First-principles data

NbAg4 (space group #87) | optB88-vdW (remark: doubtful: it includes the strain energy of another functional's geometry) | ΔEf: 0.33 eV per atom
TaW3N4 (space group #38) | HSE06 (remark: doubtful: it includes the strain energy of another functional's geometry) | ΔEf: -0.33 eV per atom
YRuSi (space group #187) | r2SCAN+SOC | ΔEf: -0.70 eV per atom
BaGaPO (space group #156) | r²SCAN | ΔEf: -1.73 eV per atom
rock salt AlAs | RPA@r2SCAN | ΔEf: -0.31 eV per atom [experiment: AlAs (F-43m): formation enthalpy = -27.8 kcal/mol, or -0.603 eV/atom (298 K)]
Heusler LuPd2Sn | r2SCAN+SOC | ΔEf: -0.90 eV per atom
In2AsPSe8 (space group #1) | LDA (remark: doubtful: it includes the strain energy of another functional's geometry) | ΔEf: -0.12 eV per atom
ordered Ti0.5Zr0.5Se1.5Te0.5 (space group #156) | r2SCAN+rVV10 | ΔEf: -1.27 eV per atom